DFT results

## Ag3Al5 (P4/mmm), (110) surface, 6.1 Å film
DFT (r2SCAN) results
surface energy: 1.04 J m-2

## InMn8Nb3 (P3m1, no. 156), Nb-site Ta (next to 1 In, 12 Mn and 3 Nb), substituted fraction x = 1/9
DFT-PBEsol results
lattice constant a: 4.749 Å
unit-cell edge length c: 7.854 Å
average nearest-neighbor distance at the 16-coordinate dopant site: 2.818 Å
relative change in volume per atom: -0.007 %